Calculated properties

amorphous SiO2 film surface with an areal OH density of 4.1/nm², reaction [CHO2]* + MoO2Cl2 → Cl* + [CHO2]MoO2Cl at a full inhibitor layer of HCOOH (bound by HCOOH + OH* → CHO2* + H2O; 4.1 per nm²), 1.45 nm² supercell / rev-vdW-DF2//r²SCAN+rVV10 (remark: not checked against measurements; one patch of a glass that a learned potential made; the slab has a lower form) / ΔE_rxn (separated reactants → adsorbed products): -0.09 eV / ΔE, separated reactants → separated products: 0.36 eV
loss of one I atom from adsorbed AlClI2 to the surface, forming AlClI* and I*, on Al-terminated CuAl2(001) (θ phase) / optB88-vdW//rev-vdW-DF2 (remark: this method puts whole depositions too far uphill) / ΔrE for separately adsorbed species: 0.03 eV